Simulation summary

Formula, System, Functional, Remark, "Infrared intensity (per cell, field normal to the surface) [km/mol]"
α-cristobalite SiO2(101) slab bearing 4.9 single silanols (≡Si-OH) per square nanometer of surface, "band of the antisymmetric C-H stretch of CH3 bonded to O (6 modes per cell) at the reacting site before the step O-Hf(OMe)3* + H2S → O-Hf(OMe)2(SH)* + MeOH (earlier: Hf(OMe)4 monomer binds at O-H and loses OMe as MeOH), 1.6 nm² per periodic cell", r²SCAN+rVV10, not checked against measurements, 41